DFT results

With rev-vdW-DF2, we obtain for a bilayer of GaSe-type Ga2SeTe (Se-Ga-Ga-Te from the bottom) on ZrSe2 in AbC CaaC stacking (sites lettered from the bottom, anions in capitals, strained to a common lattice) (remark: not checked against measurements; rough, as the gap is nearly or fully closed; sensitive to the choice of valence shells) an energy relative to AbC AbbA stacking of 86.90 meV per unit cell and a vertical separation between the closest atomic planes of neighboring layers of 3.722 angstrom.
Calculations on one impact of a neutral 25 eV Ar atom on initially bare TiN(100), after 5.6 exchanges per nm² of N for O (incident along the normal, on a line that passes 1.02 Å from O at the top and 1.35 Å from Ti 0.2 Å below the top, slab at 0 K, depths below the host's highest atom, negative above it) with r²SCAN molecular dynamics (remark: one trajectory, not a mean) yield an increase in potential energy at t = 241.5 fs of 7.92 eV.
With PBE0-D3(BJ)//ωB97X-D3(BJ), we obtain for the gas-phase protolysis RhCl(CO)2 + CH3CH2OH → Rh(CH3CH2O)(CO)2 + HCl (remark: the same calculation in ωB97M-V missed its lab check on activation energies; the saddle lies below the separated products) an activation enthalpy at 298 K relative to the separated reactants on the singlet surface of 26.4 kJ mol⁻¹.
With PBEsol on r²SCAN+rVV10 geometries, we obtain for an unsupported 2-cation-layer HfO₂ (110) slab cleaved from the tetragonal P42/nmc phase (indexed on a 3.6 × 3.6 × 5.2 Å cell, in-plane lattice relaxed, with areas as cut, bare) (remark: not checked against measurements) a parent bulk phase energy with the monoclinic (P21/c) bulk set to zero of 134.8 meV per cation.
Calculations on the reaction Hf-O + NH3 → Hf-NH2 + H-O of one molecule with one Hf-O bond in amorphous-phase HfAl₂O₅ (at one 1.95 Å bond picked for a low transition state, with the attacked Hf bonded to 6 O, and the leaving O to 1 Al and 1 Hf at an angle of 161° to the bond) with PBE0-D3(BJ) on r²SCAN+rVV10 geometries (remark: barely checked against measurements; a learned potential made the glass; other bonds change too; probably about 0.2 eV too low, to judge by coupled cluster on molecules; the search is unsure in glasses with a metal; next to no barrier is left with zero-point energy; the attacked bond doesn't fully break) yield a reaction barrier measured from the molecule's most stable state beside the bond of 0.05 eV.
Calculations on the reaction AsH2C(CH3)3(g) → AsHC(CH3)3* + H* (dissociative adsorption; AsHC(CH3)3 goes to the In atom and H to the P atom) at two top atoms that face each other across a trough (bare In and bare P) on bare InP (110) surface (1.47 nm² cell) with r²SCAN+rVV10 (remark: this method missed its lab check on barriers) yield a ΔE‡ relative to the adsorbed reactants of 0.41 eV, an ETS relative to the separated reactants of -0.60 eV and an Ea (reverse) of 0.24 eV.
Calculations on intergranular diffusion of Re along the Σ9 (114)[11̄0] symmetric tilt boundary in bcc Mo with RPBE (remark: the same calculation in r2SCAN missed its lab check) yield an energy of substitutional Re relative to the lowest-energy Re configuration there of 0.00 eV and an energy of the Re interstitial/interstitialcy relative to the lowest-energy Re configuration there of 1.48 eV.
With HSE06, we obtain for a complex of a fluorine atom occupying an oxygen lattice site and an aluminum atom occupying a zirconium lattice site in ordered Hf₀.₅Zr₀.₅O₂ [Pc] (polar orthorhombic phase, Hf and Zr in alternate (001) planes, charge +1, spin 1/2, on the O site with 2 Hf and 1 Zr at a mean 2.11 Å, about C1 symmetry, nucleus: O with 2 Zr at 2.00 to 2.25 Å and 1 Hf at 2.13 Å, 2.78 Å from the atom with the most spin) (remark: a lower, rearranged state exists) an oxygen-17 hyperfine interaction tensor eigenvalue closest to zero of -0.68 MHz, a ¹⁷O HFC principal value Aii (second largest in magnitude) of -0.85 MHz, a largest-magnitude principal value of the ¹⁷O hyperfine tensor of -17.5 MHz and an A_iso^core(¹⁷O) of 4.57 MHz.